DFT results

1. SiH3(NMe2) adsorbed on 4H-SiC(0001), with one OH on each top Si atom, coverage 1.02 per nm², intact: HSE06-D3//r2SCAN+rVV10 (remark: not checked against measurements; an idealized termination) E_ads (negative for stable adsorption) -0.54 eV
2. reaction Rh(C2H4)2(Cp)* + O* → Rh(cyclo[CCHCHCHCH])(C2H4)2* + OH* on Rh(111): RPBE//rev-vdW-DF2 activation barrier from reactants adsorbed at infinite separation 1.25 eV
3. loss of one H atom from adsorbed CH₃CHCH to the Al/Sc-terminated Al₃Sc(111) surface, leaving CH₃CCH* and H*: r2SCAN+rVV10//rev-vdW-DF2 (remark: not checked against measurements) Δ_rE for separately adsorbed species -0.35 eV
4. amorphous WO₃ with 4.1 OH/nm² (model of the native oxide on W), reaction O-H* + HfCl4 → O-HfCl3* + HCl at a full inhibitor layer of bis(dimethylamino)dimethylsilane (bound by SiMe2(NMe2)2 + 2 H* → SiC4H13N* + C2H7N; 2.0 per nm²), less one molecule per cell,, slab cell with a surface area of 1.46 nm²: HSE06-D3(BJ)//r2SCAN+rVV10 (remark: not checked against measurements; an unconfirmed saddle; one patch of a glass that a learned potential made) apparent activation energy relative to the separated reactants -1.47 eV, activation energy from the adsorbed state 0.59 eV, transition-state energy difference between the inhibited and uninhibited surfaces (inhibited − uninhibited, each at its best site) -0.61 eV